Simulation summary

## silanol-terminated SiO2 (α-cristobalite, (101) face) with 4.9 single ≡Si–OH sites per nm², C atom (in C6H20HfN3O3Sn; bonded to 3 H and N; C-N 1.45 Å; one of 4 alike) of the adsorbed product of the step Sn-O-H* + Hf(NMe2)4 → Sn-O-Hf(NMe2)3* + HNMe2 (earlier: SnCl4 binds at O-H and loses Cl as HCl, then H2O replaces the grafted group's Cl with OH, releasing HCl (three times)), coverage 0.61 per nm²
r2SCAN ΔSCF on r2SCAN+rVV10 geometries results
remark: not checked against measurements; the product may have lower forms
C 1s binding-energy shift relative to gas-phase Hf(NMe2)4 (C bonded to 3 H and N), averaged over 8 atoms of this kind: 0.16 eV
ground-state (initial-state) contribution to the C 1s binding-energy shift relative to C bonded to 3 H and N in gaseous Hf(NMe2)4, averaged over 8 such atoms: 0.70 eV
C 1s core-level shift, final-state (screening) term, referenced to the average over 8 C bound to 3 H and N in gaseous TDMAH: -0.54 eV

## hydroxylated m-HfO2(-111) with terminal and bridging OH coverages of 2.3 and 2.3 nm⁻², C atom (bonded to H, 2 C and Ru; one of 5 alike) of intact adsorbed RuCpEt(CO)2, coverage 0.76 per nm²
HSE06 ΔSCF on r2SCAN+rVV10 geometries results
remark: not checked against measurements
core-level C 1s binding-energy shift (relative to C bonded to H, 2 C and Ru in gaseous RuCpEt(CO)2): -0.28 eV